DFT results

| Crystal | Case | Theory | Remark | Activation barrier from the separately adsorbed reactants [eV] |
|---|---|---|---|---|
| the reaction CH3C(CH)O* + O* → CH3C(C)O* + OH* on Mo(321) | - | RPBE//rev-vdW-DF2 | - | 1.49 |
| reaction Ru(PhEt)(chd)* + O* → Ru(cyclo[CH2CHCHCHCHCH])(PhEt)* + OH* on Ru(10-15) | PhEt: ethylbenzene, chd: 1,3-cyclohexadiene | RPBE//rev-vdW-DF2 | a bond is so stretched that an adsorbate may be little more than its pieces; the barrier may be far too high, as the path may not begin at the reactant's lowest pose | 1.84 |
| reaction Rh(acac)(CO)2* + O* → Rh(CH3C(O)CHC(CH2)O)(CO)2* + OH* on Rh(211) | acac: acetylacetonate | rev-vdW-DF2 | this method missed its lab check | 1.36 |
| reaction hfac* + O* → CF3C(O)CC(CF3)O* + OH* on Ir(211) | hfac: hexafluoroacetylacetonate | RPBE//rev-vdW-DF2 | a much lower path may exist | 1.77 |